Calculated properties

* an adatom of Sc on free-standing monolayer 2H-MoTe2: hybrid DFT (HSE06) (remark: the same atoms are lower as another defect; not checked against measurements) binding energy of the free neutral atom to the sheet (positive if bound) 1.24 eV
* gaseous AlH2(hmds), name: (bis(trimethylsilyl)amido)dihydridoaluminium: binary-encounter-Bethe (BEB) theory on Hartree-Fock orbitals with an ωB97M-V threshold (remark: this method missed its lab check) peak total electron-impact ionization cross section 28.6 Å²
* SiMe3Cl adsorbed on AlN(0001), with three F for every four top Al atoms, coverage 1.00 per nm², intact: RPBE-D3//r²SCAN+rVV10 (remark: not checked against measurements; the slab has an unscreened polarization field; at best metastable, as a reacted form is lower in r2SCAN+rVV10; a bond of the surface opens) adsorption energy (negative if bound) -1.52 eV
* In$_{2}$O$_{3}$ (amorphous), O atom (bonded to 4 In; 3.50 Å from the defect) at interstitial H (charge +1; as a hydroxyl; nearest metals In at 2.7 Å, In at 2.7 Å, In at 2.7 Å, In at 3.2 Å and In at 3.8 Å): DFT (r2SCAN) (remark: such values missed their lab check; a learned potential made the glass; the structure isn't a minimum in HSE06) quadrupole coupling C_Q of ¹⁷O 2.28 MHz, field-gradient asymmetry η 0.59
* a parallel bilayer of MgCl2 on HfS2 in AbC CaB stacking, sites lettered from the bottom, anions in capitals, strained to a common lattice: rev-vdW-DF2 (remark: not checked against measurements) energy relative to AbC AbC stacking 55.05 meV per unit cell, interlayer spacing between the facing atomic planes 3.588 Å, electrostatic potential step (vacuum above minus below) 103.5 mV
* gaseous Cr(CO)5(OH2)⁺, doublet, cation of: aquapentacarbonylchromium: ωB97X-D3(BJ) zero-point energy 1.787 eV
* gas-phase dissociation Ni(EtCp)H → NiH + EtCp: CCSD(T)//ωB97X-D3(BJ) (remark: not checked against measurements) bond dissociation energy at 0 K 3.15 eV
* α-cristobalite SiO2(101) with 4.9 single silanols per nm², reaction O-WCl4* + BH3 → O-WHCl3* + BH2Cl (ligand swap with a co-reactant; following O-H* + WCl5 → O-WCl4* + HCl; the grafted W is bonded to one O and one OH of the surface), 1.63 nm² cell: HSE06-D3(BJ)//r²SCAN+rVV10 (remark: not checked against measurements) adsorption energy before reaction (negative if bound) -1.11 eV, reaction energy (from the separated reactants to the separated products) -0.07 eV, reaction energy (from the separated reactants to the separated products, at the best site found) 0.00 eV, reaction energy (from the separated reactants to the adsorbed products, before desorption) -0.94 eV, desorption energy of the gaseous product 0.88 eV
* a-InZnO (In:Zn = 5:1), O atom (bonded to 4 In; 2.55 Å from the defect) at interstitial H (charge -1; as H on metal; nearest metals In at 1.8 Å, In at 2.1 Å, In at 2.8 Å, In at 3.1 Å and In at 3.2 Å): DFT (r2SCAN) (remark: not checked against measurements; a learned potential made the glass; usually not the lowest form at this charge; without the cell's charged background, about 0.2 eV higher per unit of positive charge; with the core hole its sign may differ) initial-state O 1s binding-energy shift (relative to its element's mean in the defect-free film) 0.12 eV, initial-state O 1s binding-energy shift (relative to the same atom without the defect) -0.36 eV
* BP (F-43m) with 3.12% of the B atoms replaced by Ge (1.3×10²¹ cm⁻³), periodic array of neutral dopants, at the undoped r2SCAN lattice, no spin-orbit coupling: HSE06 on r²SCAN geometries (remark: not checked against measurements) number of free electrons per dopant 1, calculated band gap of the undoped host 1.963 eV
* clean Ni(111) single-crystal surface, ordered monolayer of the carboxylic acid C11H5F17O2 (R-COOH → RCOO* + ½ H2, R = 1H,1H,2H,2H-perfluorodecyl), 2.75 molecules per nm², 1 per cell: BEEF-vdW on rev-vdW-DF2 geometries (remark: this kind of calculation missed its lab check; such changes were mostly too negative) change in work function on coating 0.52 eV
* B transport along the (10$\bar{1}$3)/[1$\bar{2}$10] symmetric tilt grain boundary in hexagonal close-packed Ru: DFT (r2SCAN) (remark: this method missed its lab check) energy of the substitutional B above the most stable state of B there 2.07 eV, energy of the interstitial B above the most stable state of B there 0.00 eV
* a-InZnO (In:Zn = 2:1), Zn atom (bonded to 3 O at 1.89 to 1.94 Å), defect-free, quenched sample 3: LAK on r²SCAN geometries (remark: such values missed their lab check; a learned potential made the glass) quadrupole coupling C_Q of ⁶⁷Zn 52.0 MHz
* uncovered (111) face of iridium, band of the C-C stretch of CH bonded to two C and Pt (the 2nd highest in wavenumber of 3 such; one mode per cell) at the reacting site after the step Pt(MeCp)Me3 → C9H15Pt* + H* (Pt(MeCp)Me3 dissociates at a C-H bond of the ring's methyl), 1.0 nm² cell: rev-vdW-DF2 (remark: such values missed their lab check in r2SCAN+rVV10; the product may have lower forms) harmonic wavenumber 1358 cm-1
* second intermediate in the aqueous cleavage of the Ti-N bond of Ti(OH)3-NHTi(OH)3 (a cluster model of the oxidised surface of a nitride of Ti) by HF2⁻ with NH4⁺, 3 further explicit waters, etchant at 1 mol/L, its parts already together, a path on which the metal first binds the new group; at this point: with the bond whole and a new group other than water on the metal: ωB97M-V/SMD//B3LYP-D4 Ti-N Wiberg bond order (bond to the leaving group) 0.48
* monoclinic hafnium oxide, defect pair of a substitutional Al impurity at the Hf site and the O vacancy, on the O site with 3 Hf neighbours at a mean 2.08 Å, net spin 1 μB at charge +2 and 0 μB at charge +1, in a metastable form at charge +1: hybrid DFT (HSE06) transition level above valence band (+2/+1) 0.59 eV, transition level below conduction band (+2/+1) 5.13 eV
* WOF$_{4}$ + Al(C$_{2}$H$_{5}$)$_{3}$ → WO(C$_{2}$H$_{5}$)F$_{3}$ + Al(C$_{2}$H$_{5}$)$_{2}$F (gas-phase ligand exchange): transition-state theory with Eckart tunneling on ωB97M-V//ωB97X-D3(BJ) (remark: not checked against measurements; overstated, as the saddle lies below the reactants) log10 of the rate constant in cm³ molecule⁻¹ s⁻¹ (100 °C, high-pressure limit) -10.8, log10 of the rate constant in cm³ molecule⁻¹ s⁻¹ (200 °C, high-pressure limit) -11.7, log10 of the rate constant in cm³ molecule⁻¹ s⁻¹ (300 °C, high-pressure limit) -12.3, log10 of the rate constant in cm³ molecule⁻¹ s⁻¹ (400 °C, high-pressure limit) -12.7
* pristine anatase TiO$_{2}$(101), surface Ti atom (bonded to 5 O, and to F of the adsorbate; 0.7 Å below the adsorbate-free surface's top heavy atom) beside intact adsorbed XeF2, coverage 0.86 per nm²: HSE06 ΔSCF on r²SCAN+rVV10 geometries (remark: its lab check passed, but had no case like this; at best metastable, as a reacted form is lower; less sure for a transition metal in a compound) core-level Ti 2p3/2 binding-energy shift (relative to the substrate's own line) 0.03 eV
* O vacancy with added F near the Al$_{2}$O$_{3}$/GaN(0001) interface, 1.1 Å into the amorphous Al2O3 from interface 1, the Ga face, (0001), of GaN against Al2O3: DFT (r2SCAN) (remark: one site in one model; includes a wider rearrangement of the stack; not checked against measurements) binding energy (positive if bound) relative to interstitial F 5.2 Å into the amorphous Al2O3 (Fermi level at the CBM of GaN) 0.65 eV
* Ni(CO)$_{4}$ on Ni/Si-terminated NiSi(111) with 2.6 preadsorbed N(CH$_{3}$)$_{2}$ per nm², 1.16 nm² cell: RPBE//rev-vdW-DF2 (remark: the same calculation in rev-vdW-DF2 missed its lab check on clean surfaces) adsorption energy (negative if bound) 0.22 eV
* β-phase Si$_{3}$N$_{4}$(0001) at coverages of 6.0 NH$_{2}$ nm⁻² and 6.0 NH nm⁻², reaction N-Si(SiCl3)Cl2* + NH2 → N-Si(SiCl3)Cl(NH2)* + Cl (ligand's substitution by a radical; following N-H* + Si2Cl6 → N-Si(SiCl3)Cl2* + HCl; the grafted Si is bonded to one NH of the surface; SiCl3 = trichlorosilyl), 1.50 nm² cell: HSE06-D3(BJ)//r²SCAN+rVV10 calculated gap of the thin slab with its surface states (before the step) 4.24 eV, highest occupied level of the slab (before the step, relative to vacuum) -5.58 eV, lowest unoccupied level of the slab (before the step, relative to vacuum) -1.34 eV, calculated gap of the thin slab with its surface states (at the transition state) 2.26 eV, calculated gap of the thin slab with its surface states (after the step, with any gaseous product gone) 4.38 eV, highest occupied level of the slab (after the step, with any gaseous product gone, relative to vacuum) -5.54 eV
* Nd-doped polar orthorhombic HfO$_{2}$ (Pca2₁) with Nd on 6.25% of cation sites and charge-compensating vacancies on 1.56% of O sites, (111) film at 0% biaxial strain, one quasi-random Hf30Nd2O63 cell, uniform polarization reversal with the polar and spacer layers swapping roles: HSE06 on r²SCAN+rVV10 geometries (remark: not checked against measurements) switching barrier 62.6 meV per formula unit
* AlCl3F* ⟶ AlCl3* + F* on a 8.6 nm⁻² F-precovered, Al-terminated Al3Ta(110) surface, 1.4 nm² cell: rev-vdW-DF2 (remark: this method missed its lab check on clean surfaces' barriers; the surface itself rearranges; an adsorbed state may be short-lived; only an estimate, as no saddle converged) activation barrier from the adsorbed reactant 1.79 eV
* an extra Ir atom in amorphous SiO2 of ordinary density, built by bond switching, mean over cells' lowest sites: HSE06 on r²SCAN geometries (remark: not checked against measurements; the glass is a bond-switching model) transition level above valence band (+2/+1) 2.14 eV, transition level above valence band (+1/0) 3.26 eV, transition level above valence band (0/-1) 5.17 eV